Calculated properties

| Formula | Symmetry | experimental value | Method | Remark | Result |
|---|---|---|---|---|---|
| Zr2TiTaSi8 | P2, #3 | - | MACE-MPA-0 (machine-learned potential) | - | Voigt–Reuss–Hill shear modulus 99.30 GPa; VRH-averaged elastic modulus E 247.7 GPa |
| B2PAs | P-4m2, #115 | - | LDA | - | Voigt–Reuss–Hill shear modulus 143.6 GPa; VRH-averaged elastic modulus E 328.8 GPa; C11 362.8 GPa; C12 25.31 GPa; C13 76.32 GPa |
| MgHg3S4 | Amm2, #38 | - | PET-MAD-S 1.6 (machine-learned potential) | - | Voigt–Reuss–Hill shear modulus 13.85 GPa; VRH-averaged elastic modulus E 38.34 GPa |
| RuIrSi4 | P4/mmm, #123 | - | PET-OMat-S (machine-learned potential) | - | Voigt–Reuss–Hill shear modulus 46.23 GPa; VRH-averaged elastic modulus E 127.3 GPa; C11 246.7 GPa; C12 120.7 GPa; C13 149.2 GPa; C33 225.3 GPa |
| ZnAl2S2Se2 | Cmm2, #35 | - | LDA | - | Voigt–Reuss–Hill shear modulus 31.06 GPa; VRH-averaged elastic modulus E 78.73 GPa; polycrystalline Poisson's ratio ν (Hill average) 0.268; longitudinal sound velocity vl (polycrystalline) 5.056 km/s; isotropic aggregate VS 2.848 km/s |
| sphalerite ZnTe | - | shear modulus = 23.5 GPa, Young's modulus = 61.1 GPa, C11 = 71.3 GPa (300 K), C12 = 40.7 GPa (cubic), C44 = 31.15 GPa (cubic, single crystal, 298 K) | PET-MAD-S 1.6 (machine-learned potential) | - | Voigt–Reuss–Hill shear modulus 24.28 GPa; VRH-averaged elastic modulus E 62.21 GPa; C11 68.47 GPa; C12 36.88 GPa; C44 32.38 GPa |
| MgSnN2 | R3m, #160 | - | GGA-PBEsol | - | Voigt–Reuss–Hill shear modulus 54.36 GPa; VRH-averaged elastic modulus E 142.0 GPa; C11 225.1 GPa; C12 89.92 GPa; C13 60.40 GPa; C33 230.5 GPa |
| Pb2GeSiO8 | Cmm2, #35 | - | MACE-MPA-0 (machine-learned potential) | - | Voigt–Reuss–Hill shear modulus 78.92 GPa; VRH-averaged elastic modulus E 202.6 GPa; polycrystalline Poisson's ratio ν (Hill average) 0.283; longitudinal sound velocity vl (polycrystalline) 5.828 km/s; isotropic aggregate VS 3.204 km/s; θD^el 470.1 K |
| Ba3ZrHf2O9 | P4/mmm | - | MACE-MPA-0 (machine-learned potential) | - | Voigt–Reuss–Hill shear modulus 92.84 GPa; VRH-averaged elastic modulus E 232.4 GPa; C11 296.4 GPa; C12 86.29 GPa; C13 85.83 GPa; C33 295.9 GPa |
| Ru4GeSi3 | R3 | - | PET-OMat-S (machine-learned potential) | - | Voigt–Reuss–Hill shear modulus 82.87 GPa; VRH-averaged elastic modulus E 216.7 GPa; C11 321.0 GPa; C12 133.2 GPa; C13 110.7 GPa; C33 335.4 GPa |
| cubic KMnF3 | - | shear modulus = 30.96 GPa (perovskite, single crystal, 298 K, Hill average of single-crystal constants, ultrasonic pulse), C11 = 114.6 GPa (perovskite, single crystal, 298 K, Brillouin light scattering), C12 = 40.5 GPa (cubic, single crystal, Brillouin scattering), C44 = 25.6 GPa (perovskite, single crystal, 298 K, Brillouin light scattering), ordered moment = 5 μB (perovskite, for Mn) | r²SCAN | not the ground state | Voigt–Reuss–Hill shear modulus 32.19 GPa; VRH-averaged elastic modulus E 84.41 GPa; C11 136.9 GPa; C12 43.37 GPa; C44 24.97 GPa; highest spin moment of any atom 4.623 Bohr magnetons |
| LiAsWO6 | Imma, #74 | - | PET-MAD-S 1.6+D3(BJ) (machine-learned potential) | - | Voigt–Reuss–Hill shear modulus 99.65 GPa; VRH-averaged elastic modulus E 241.3 GPa; polycrystalline Poisson's ratio ν (Hill average) 0.211; longitudinal sound velocity vl (polycrystalline) 7.318 km/s; isotropic aggregate VS 4.429 km/s; θD^el 617.7 K |
| 2H-SiC | P63mc, #186 | SiC (phase not stated): shear modulus = 179 GPa (298 K), Young's modulus = 470 GPa (whisker) | LDA | - | Voigt–Reuss–Hill shear modulus 198.3 GPa; VRH-averaged elastic modulus E 461.9 GPa; C11 531.0 GPa; C12 108.7 GPa; C13 52.09 GPa |
| In2GaPSb2 | P3m1, #156 | - | PET-OMat-S (machine-learned potential) | - | Voigt–Reuss–Hill shear modulus 22.85 GPa; VRH-averaged elastic modulus E 58.39 GPa; C11 78.24 GPa; C12 28.41 GPa; C13 23.12 GPa; C33 88.28 GPa |
| Cu2NiPbS4 | I-4, #82 | - | SevenNet-0 (machine-learned potential) | - | Voigt–Reuss–Hill shear modulus 10.28 GPa; VRH-averaged elastic modulus E 29.20 GPa; C11 75.65 GPa; C12 60.47 GPa; C13 56.28 GPa; C33 63.22 GPa |
| SnGe | P3m1, #156 | - | r²SCAN | - | Voigt–Reuss–Hill shear modulus 30.98 GPa; VRH-averaged elastic modulus E 77.71 GPa; C11 93.52 GPa; C12 32.94 GPa; C13 27.11 GPa; C33 113.6 GPa |